Simulation summary

The (001) face of TiSe in Pnma, no. 62 (thickness t = 6.3 Å) was studied in DFT-PBE, where its mean nearest-neighbor separation equals 2.560 Å, its film thickness (nucleus to nucleus) equals 5.129 Å and its minimum interatomic distance equals 2.542 Å.

A thin film exposing the (100) face of Pt2Ni3 (roughly 8 Å in thickness, a {211} face of the cubic parent, outermost platinum substituted with gold) was studied in DFT-PBE, where its mean nearest-neighbor separation equals 2.549 Å, its distance between the outermost atomic planes equals 6.747 Å and its minimum distance d_min from a substitution site to any atom in the rest of the slab equals 2.653 Å.

Within DFT-PBEsol, the (11-20) face of InAlP2 in P3m1, no. 156 (thickness t = 14.0 Å) is found to have a mean nearest-neighbor separation of 2.395 Å, a film thickness (nucleus to nucleus) of 12.69 Å and a minimum interatomic distance of 2.316 Å.

The (11-20) surface of RhCo in R-3m (9.1 Å film) was studied in DFT-PBEsol, where its mean nearest-neighbor separation equals 2.478 Å, its film thickness (nucleus to nucleus) equals 7.764 Å and its minimum interatomic distance equals 2.368 Å.

Within DFT (LDA), the (10-10) face of Hf2CN in P-3m1, no. 164 (thickness t = 8.2 Å) is found to have a mean nearest-neighbor separation of 2.199 Å, a film thickness (nucleus to nucleus) of 6.837 Å and a minimum interatomic distance of 2.154 Å.

Within DFT-PBEsol, the (110) face of MgZrRuIn in P4mm, no. 99 (thickness t = 11.6 Å) is found to have a mean nearest-neighbor separation of 2.743 Å, a film thickness (nucleus to nucleus) of 9.449 Å and a minimum interatomic distance of 2.514 Å.

Within DFT-PBEsol, the (11-20) face of Li3Ga2 in R-3m, no. 166 (thickness t = 8.7 Å) is found to have a mean nearest-neighbor separation of 2.636 Å, a film thickness (nucleus to nucleus) of 7.155 Å and a minimum interatomic distance of 2.537 Å.

The (001) face of B20 NiSi in P2_13, no. 198 (thickness t = 4.5 Å) was studied in DFT-PBE, where its mean nearest-neighbor separation equals 2.298 Å, its film thickness (nucleus to nucleus) equals 2.844 Å and its minimum interatomic distance equals 2.281 Å.

Within DFT-PBE, the (11-20) face of In5P4As in R3m, no. 160 (thickness t = 8.5 Å) is found to have a mean nearest-neighbor separation of 2.565 Å, a film thickness (nucleus to nucleus) of 7.206 Å and a minimum interatomic distance of 2.544 Å.

The (11-20) face of rhombohedral MoB2 (thickness t = 9.1 Å) was studied in DFT-PBE, where its mean nearest-neighbor separation equals 1.902 Å, its film thickness (nucleus to nucleus) equals 7.697 Å and its minimum interatomic distance equals 1.663 Å.

Within DFT-PBE, the (11-20) face of InPb in R-3m, no. 166 (thickness t = 14.0 Å) is found to have a mean nearest-neighbor separation of 3.320 Å, a film thickness (nucleus to nucleus) of 11.74 Å and a minimum interatomic distance of 3.261 Å.

The (10-10) face of 1T-PtTe2 (thickness t = 7.0 Å) was studied in DFT-PBEsol, where its mean nearest-neighbor separation equals 2.631 Å, its film thickness (nucleus to nucleus) equals 5.386 Å and its minimum interatomic distance equals 2.629 Å.